Q: What does HISS give for the AuSn(100) surface in No. 62 (17.3 Å slab)?
A: The DOS near E_F (about ±0.2 eV) is 0.369 states/eV per atom.

Task: estimate the DFT-HSE06 result for the Ru5PdGa6(001) surface in No. 71 (6.4 Å slab) (remark: doubtful).
Answer: DOS near E_F (about ±0.2 eV) 0.493 states/eV per atom

Q: What does BEEF-vdW give for the (101) surface of Nb5Ga3 in I4/mcm (9.0 Å film)?
A: The DOS near E_F (about ±0.2 eV) is 0.922 states/eV per atom.

Q: What does rev-vdW-DF2 give for the (110) surface of Ni2AgSi in P4/mmm (9.7 Å film)?
A: The DOS near E_F (about ±0.2 eV) is 0.400 states/eV per atom.

Task: estimate the DFT-PBEsol result for a slab cut parallel to the (100) plane of Ni2InSn2 (t_film ≈ 9 Å, surface ∥ parent {100}_tet, Si replacing the outermost Sn).
Answer: DOS near E_F (about ±0.2 eV) 0.544 states/eV per atom

Q: What does HISS give for the Ti4MoN4(100) surface in No. 87 (9.9 Å slab)?
A: The DOS near E_F (about ±0.2 eV) is 0.326 states/eV per atom.

Q: What does DFT-r2SCAN give for a slab cut parallel to the (010) plane of Ba2PtAuAl4 (with a thickness of about 8 Å, orientation given in the ordered crystal's own axes)?
A: The DOS near E_F (about ±0.2 eV) is 0.470 states/eV per atom.

Task: estimate the r2SCAN+SOC result for the MgScZr2(110) surface in No. 99 (6.7 Å slab).
Answer: DOS near E_F (about ±0.2 eV) 1.386 states/eV per atom

Task: estimate the vdW-DF3-opt2 result for V9Cu in No. 65.
Answer: DOS near E_F (about ±0.2 eV) 1.397 states/eV per atom

Task: estimate the DFT-HSE06 result for the Sr3Cu4Al2(110) surface in No. 12 (8.0 Å slab).
Answer: DOS near E_F (about ±0.2 eV) 0.534 states/eV per atom

Task: estimate the DFT-PBEsol result for the Sr3Cu2Ge3(001) surface in No. 63 (7.9 Å slab).
Answer: DOS near E_F (about ±0.2 eV) 0.943 states/eV per atom

Q: What does DFT-r2SCAN give for the B2 iron monosilicide(110) surface (17.4 Å slab)?
A: The DOS near E_F (about ±0.2 eV) is 0.238 states/eV per atom.

Task: estimate the DFT-HSE06 result for the Hf2Nb3C2N3(100) surface in No. 12 (18.4 Å slab).
Answer: DOS near E_F (about ±0.2 eV) 0.311 states/eV per atom

Task: estimate the DFT-PBEsol result for the (10-11) surface of Au3SnBi3 in R-3 (13.6 Å film).
Answer: DOS near E_F (about ±0.2 eV) 0.415 states/eV per atom

Task: estimate the DFT-PBEsol result for a (0001) slab of calcium iridate (CaIrO3) in No. 148 (4.8 Å slab).
Answer: DOS near E_F (about ±0.2 eV) 0.719 states/eV per atom, spin polarization around the Fermi energy -44.34 % and maximum local spin moment 0.497 Bohr magnetons

Q: What does vdW-DF3-opt2 give for the YAu2(001) surface in No. 139 (4.5 Å slab)?
A: The DOS near E_F (about ±0.2 eV) is 0.682 states/eV per atom.

Task: estimate the HISS result for a slab cut parallel to the (11-20) plane of ScInAl (thickness t ≈ 14 Å).
Answer: DOS near E_F (about ±0.2 eV) 0.344 states/eV per atom

Q: What does HISS give for a slab cut parallel to the (100) plane of V3Mo (~9 Å slab cut parallel to {100} of the cubic parent structure, with Ta occupying the outermost V sites)?
A: The DOS near E_F (about ±0.2 eV) is 0.771 states/eV per atom.

Q: What does r2SCAN+SOC give for the LaPtAs(110) surface in No. 109 (4.5 Å slab)?
A: The DOS near E_F (about ±0.2 eV) is 0.539 states/eV per atom.

Task: estimate the HISS result for the Ta3WRu2(101) surface in No. 123 (6.0 Å slab).
Answer: DOS near E_F (about ±0.2 eV) 0.871 states/eV per atom

Task: estimate the DFT-r2SCAN result for the (100) surface of Ca2IrPdZn in Imm2 (6.2 Å film) (remark: doubtful).
Answer: DOS near E_F (about ±0.2 eV) 0.607 states/eV per atom

Task: estimate the DFT-r2SCAN result for the ZrPdIn2(001) surface in No. 63 (6.9 Å slab).
Answer: DOS near E_F (about ±0.2 eV) 0.778 states/eV per atom

Task: estimate the MS-B86bl result for the BaAg2Sn2(100) surface in No. 139 (7.2 Å slab).
Answer: DOS near E_F (about ±0.2 eV) 0.623 states/eV per atom

Q: What does rMS-RPBEl give for the ScMoO2(10-10) surface in No. 166 (3.5 Å slab)?
A: The DOS near E_F (about ±0.2 eV) is 0.656 states/eV per atom.

Task: estimate the DFT-PBEsol result for the Ge9C(11-20) surface in No. 160 (7.8 Å slab).
Answer: DOS near E_F (about ±0.2 eV) 0.257 states/eV per atom

Task: estimate the DFT-PBEsol result for NiAl5 in No. 164.
Answer: DOS near E_F (about ±0.2 eV) 0.409 states/eV per atom

Task: estimate the DFT-HSE06 result for the Co3AuSn2(10-10) surface in No. 164 (14.9 Å slab).
Answer: DOS near E_F (about ±0.2 eV) 0.228 states/eV per atom, spin polarization around the Fermi energy -4.13 % and maximum local spin moment 2.009 Bohr magnetons

Q: What does DFT-r2SCAN give for the Ta6CrRu(100) surface in No. 139 (4.5 Å slab)?
A: The DOS near E_F (about ±0.2 eV) is 1.298 states/eV per atom.

Task: estimate the HISS result for the Sr2Rh(311) surface in No. 225 (10.9 Å slab) (remark: doubtful: the cells may differ in a second way, such as a distortion that only some of them made, so their differences needn't come from the stated change).
Answer: DOS near E_F (about ±0.2 eV) 0.531 states/eV per atom

Task: estimate the DFT-r2SCAN result for the (110) surface of HfTi3C2N2 in P4mm (6.5 Å film).
Answer: DOS near E_F (about ±0.2 eV) 0.286 states/eV per atom

Task: estimate the r2SCAN+rVV10 result for Co2ZnSi in Fm-3m (remark: doubtful: the average over energy may be far from the value at the Fermi level itself, and can even change the other way).
Answer: DOS near E_F (about ±0.2 eV) 0.595 states/eV per atom

Task: estimate the vdW-DF-cx result for the (010) surface of La3Pd2Sn4 in C2/m (7.0 Å film).
Answer: DOS near E_F (about ±0.2 eV) 0.966 states/eV per atom